Computed values

Task: estimate the r2SCAN+U result for Nb2 O4 Ti1 in #1.
Answer: E_form -2.71 eV atom⁻¹

Task: estimate the r2SCAN result for a (101)-oriented surface of Co1 Y1 in #141.
Answer: surface energy σ 1.48 J/m^2

Task: estimate the r2SCAN+U result for Fe5 Ga2 O10 in #5.
Answer: cell volume per atom 10.8 Å³/atom

Task: estimate the r2SCAN result for Au1 Ba6 Ge2 Hf2 O18 Sc1 in #139.
Answer: E_form -2.79 eV atom⁻¹

Task: estimate the r2SCAN result for Ba1 H6 K1 Ru1 in #119.
Answer: density ρ 3.57 g/cm^3, energy relative to competing phases 105 meV/atom and E_coh 2.95 eV atom⁻¹

Task: estimate the r2SCAN result for YNbF6 in R3.
Answer: density ρ 4.67 g/cm^3, energy relative to competing phases 129 meV/atom and E_coh 5.65 eV atom⁻¹

Q: What does r2SCAN give for the (310) surface of MnPtO4 in I41md (remark: may be polar)?
A: The surface energy σ is 1.60 J/m^2.

Q: What does r2SCAN give for Pt2O3 in P-1?
A: The E_form is -0.50 eV atom⁻¹.

Q: What does r2SCAN give for Ba2NiGe2P5 in P1?
A: The E_form is -0.65 eV atom⁻¹.

Task: estimate the r2SCAN result for Ir2O3 in R-3c (no spin).
Answer: E_form -0.48 eV atom⁻¹

Task: estimate the PBEsol result for Bi1 Li1 Rh1 Sc1 in #216.
Answer: E_form -0.68 eV atom⁻¹

Q: What does r2SCAN+U give for Mg1 O3 Zr1 in #161?
A: The computed E_gap is 5.31 eV.

Q: What does G0W0 from HSE06 with spin-orbit coupling give for As3 In4 K1 in #164 (start: HSE06)?
A: The classification margin from one-shot GW is 0.16 eV, the E_inv (G0W0, negative for inverted bands) is -0.16 eV and the lasting inversion energy from one-shot GW is -0.16 eV.

Q: What does r2SCANh give for Li1 Lu1 O6 W1 Zn1 in #4?
A: The computed E_gap is 4.18 eV.

Q: What does r2SCAN give for Co1 N5 Ti2 Y2 in #2?
A: The largest site-resolved magnetic moment is 2.01 Bohr magnetons, the μ_0M_s is 0.00 T, the Fermi-level spin polarization magnitude is 0.00 % and the ferromagnetic stabilization energy relative to the lowest competing magnetic order is -11 meV per magnetic atom.

Q: What does r2SCAN+U give for MnFeF6 in C2/c?
A: The computed lowest direct bandgap is 1.25 eV.